DFT results

- WMoSe₃Te (space group P3m1), -1% biaxial strain in the (0001) plane: PBE+D3(BJ) lattice constant a 3.294 Å, lattice constant c 26.06 Å, density 8.734 g/cm³, mean distance to the nearest neighbour 2.558 Å, shortest distance from Te to its first shell of neighbours 2.692 Å, longest distance from Te to its first shell of neighbours 2.701 Å
- PHF2 (space group P212121), at 6 GPa: HSE06@PBE computed smallest direct gap 3.245 eV
- Ru₂Co₃Cu₅ (space group P-6m2): PBE energy of formation 0.10 eV per atom
- face-centered cubic tungsten: PBEsol density of states at the Fermi level 1.363 states/eV per atom
- OsFe₃B₈ (space group Amm2), on the lattice of OsRu3B8: LDA density of states within about 0.4 eV of the Fermi level 0.378 states/eV per atom
- LiNbSe₃ (space group R-3c): PBEsol density 5.087 g/cm³, mean distance to the nearest neighbour 2.527 Å, lattice constant a 6.750 Å, lattice constant c 16.71 Å, mean distance from the Se site to its 3 nearest neighbours 2.536 Å
- ScAlN₂ (space group P4/mmm), -0.8% biaxial strain in the (100) plane: PET-OMAD-S+D3(BJ) (machine-learned potential) energy relative to the unstrained cell 2.297 meV/atom, mean in-plane stress, positive in tension -4.791 GPa
- NiCuAl (space group F-43m): EAM (force field) (remark: without LO-TO splitting) top optical phonon 260 cm⁻¹
- Bi₃SbTe₆, 2D form, -3% biaxial strain in its plane: HSE06 computed smallest direct gap 1.597 eV
- Sr₂RhMnO₆ (space group P-3m1): PBE+U volume 12.5 Å³ per atom
- Zn₄SnGeSi₂N₈ (space group P1), -3% uniaxial strain along [100]: PBE longest distance from Sn to its first shell of neighbours 2.064 Å, mean transverse strain 0.698 %
- Li₂NbOsSe₆ (space group R3): SevenNet-0 (machine-learned potential) volume 20.9 Å³ per atom
- NaCu₂ (space group Fd-3m): optB88-vdW energy of formation 0.04 eV per atom
- Sc₂GeSiO₇ (space group Cm): vdW-DF-cx volume 12.0 Å³ per atom
- tetragonal LaOCl (space group P4/nmm), +4.5% biaxial strain in the (100) plane: PBE lattice constant c 7.300 Å, density 4.998 g/cm³, mean distance to the nearest neighbour 2.655 Å, shortest distance from O to its first shell of neighbours 2.348 Å, longest distance from O to its first shell of neighbours 2.480 Å, strain normal to the (100) plane -2.770 % [measured: unstrained LaOCl (P4/nmm): a = 4.12, c = 6.882 Å (298 K, X-ray powder diffraction); unstrained LaOCl (PbFCl type, P4/nmm): density = 5.41 g/cm³ (X-ray density from lattice constants, X-ray diffraction)]
- CaMg₄Co (space group Cmmm): PBE volume 22.1 Å³ per atom